Calculated properties

ordered Hf2.5Zr0.5ZnP (space group Cm, monoclinic) by PET-OMAD-S (machine-learned potential) => mean atomic volume 18.8 Å³/atom